Simulation summary

According to PBE0-D3(BJ)//ωB97X-D3(BJ), the reaction CuCl(NH3)(g) → Cu(NH3)(g) + Cl(g) (remark: not checked against measurements) has an energy required to break the bond at T = 0 K of 4.88 eV.
At the ωB97M-V//ωB97X-D3(BJ) level, the gas-phase dissociation RuF(CO)3 → Ru(CO)3 + F (remark: not checked against measurements) shows an energy required to break the bond at T = 0 K of 4.37 eV.
According to B2GP-PLYP-D3(BJ)//ωB97X-D3(BJ), the gas-phase dissociation ZnCl(OAc) → ZnCl + OAc (remark: not checked against measurements) has an energy required to break the bond at T = 0 K of 4.32 eV.
At the B2GP-PLYP-D3(BJ)//ωB97X-D3(BJ) level, the gas-phase dissociation WF6(NMe3) → WF5(NMe3) + F (remark: not checked against measurements) shows an energy required to break the bond at T = 0 K of 3.74 eV.
At the PBE0-D3(BJ)//ωB97X-D3(BJ) level, the gas-phase dissociation Ga(tBu) → Ga + tBu (remark: not checked against measurements) shows an energy required to break the bond at T = 0 K of 2.03 eV.
According to B2GP-PLYP-D3(BJ)//ωB97X-D3(BJ), the reaction BrF4(g) → BrF3(g) + F(g) (remark: not checked against measurements) has an energy required to break the bond at T = 0 K of 1.04 eV.
According to PBE0-D3(BJ)//ωB97X-D3(BJ), the gas-phase dissociation BH2(iPr) → BH2 + iPr (remark: not checked against measurements) has an energy required to break the bond at T = 0 K of 4.03 eV.
According to r2SCAN-D4//ωB97X-D3(BJ), the gas-phase dissociation HfH(vinyl)3 → Hf(vinyl)3 + H (remark: not checked against measurements) has an energy required to break the bond at T = 0 K of 3.22 eV.